Pb₃SeO₆ (space group #63), P = 3 GPa; r2SCAN+rVV10; largest Se–ligand distance in the first coordination shell 1.647 Å; volume change -7.203 %
molybdenum tungsten selenide Mo₃WSe₈ (space group #25), -0.75% (010) biaxial strain; PBE+D3(BJ); largest Se–ligand distance in the first coordination shell 2.528 Å; perpendicular strain ε⊥ along the (010) normal 0.310 %
W₄S₃Se₅ (space group #8), -0.75% (100) biaxial strain; PBE+D3(BJ); largest Se–ligand distance in the first coordination shell 2.533 Å; perpendicular strain ε⊥ along the (100) normal 0.279 %
InGaSSe (space group Pm), -0.75% uniaxial strain along [100]; PBE+D3(BJ); largest Se–ligand distance in the first coordination shell 2.618 Å; mean ε_trans 0.194 %
SnSeS (space group P1), +1% biaxial strain in the (001) plane; PBE+D3(BJ); largest Se–ligand distance in the first coordination shell 2.747 Å; perpendicular strain ε⊥ along the (001) normal -1.093 %
tungsten molybdenum selenide WMoSe₄ (space group #12), -3% [010] uniaxial strain; PBE+D3(BJ); largest Se–ligand distance in the first coordination shell 2.541 Å; mean ε_trans 0.508 %
Mo2S3Se (space group P21/m), +1% uniaxial strain along [010]; PBE+D3(BJ); largest Se–ligand distance in the first coordination shell 2.525 Å; mean ε_trans -0.186 %
SnZrGe2Se8 (space group Pmm2), at 4 GPa; PBE+D3(BJ); largest Se–ligand distance in the first coordination shell 2.762 Å; volume change -8.421 %
niobium tungsten selenide NbW₃Se₈ (space group #44); PBE+D3(BJ); largest Se–ligand distance in the first coordination shell 2.583 Å
cobalt selenide CoSe (space group #63); GGA-PBE; largest Se–ligand distance in the first coordination shell 2.472 Å
SnGeSe₂ (space group #31), +1.2% (010) biaxial strain; rev-vdW-DF2; largest Se–ligand distance in the first coordination shell 2.812 Å; perpendicular strain ε⊥ along the (010) normal -0.611 %
W₄S₃Se₂Te₃ (space group #6), +3% (001) biaxial strain; r2SCAN+rVV10; largest Se–ligand distance in the first coordination shell 2.571 Å; perpendicular strain ε⊥ along the (001) normal -2.857 %
Pd3Nb2Se8 (space group Pbam), -3.6% uniaxial strain along [100]; GGA-PBEsol; largest Se–ligand distance in the first coordination shell 2.611 Å
Ge₂SSe₃ (space group #5), +1.2% (001) biaxial strain; r²SCAN; largest Se–ligand distance in the first coordination shell 2.374 Å; perpendicular strain ε⊥ along the (001) normal -1.199 %
Hg3Zn5Se8 (space group Pm), -1% biaxial strain in the (001) plane; GGA-PBE; largest Se–ligand distance in the first coordination shell 2.687 Å; perpendicular strain ε⊥ along the (001) normal 0.718 %
Tl₂Ga₂SeTe₃ (space group #42); GGA-PBEsol; largest Se–ligand distance in the first coordination shell 2.457 Å
zirconium tin selenide ZrSnSe₄ (space group #12), -1% [001] uniaxial strain; r2SCAN+D3(BJ); largest Se–ligand distance in the first coordination shell 2.751 Å; mean ε_trans 0.364 %
indium gallium selenide In₃GaSe₄ (space group #8), +3.6% [010] uniaxial strain; PBE+D3(BJ); largest Se–ligand distance in the first coordination shell 2.678 Å; mean ε_trans -1.044 %
lead selenide PbSe (space group #63), P = 4 GPa; rev-vdW-DF2; largest Se–ligand distance in the first coordination shell 3.032 Å; volume change -8.255 %
BaNiOSe (space group #63), -0.5% [100] uniaxial strain; GGA-PBE; largest Se–ligand distance in the first coordination shell 2.346 Å; mean ε_trans 0.141 %
alpha-Bi₂SeO₅; PBE+D3(BJ); largest Se–ligand distance in the first coordination shell 1.754 Å
SnGeS₃Se (space group #46), +1.5% (001) biaxial strain; r²SCAN; largest Se–ligand distance in the first coordination shell 2.682 Å; perpendicular strain ε⊥ along the (001) normal -0.625 %
W₂SSe₃ (space group #12), +3% (100) biaxial strain; r2SCAN+D3(BJ); largest Se–ligand distance in the first coordination shell 2.563 Å; perpendicular strain ε⊥ along the (100) normal -1.162 %
CuInSe2 (space group Pmn21), +2% biaxial strain in the (010) plane; GGA-PBE; largest Se–ligand distance in the first coordination shell 2.732 Å; perpendicular strain ε⊥ along the (010) normal -1.549 %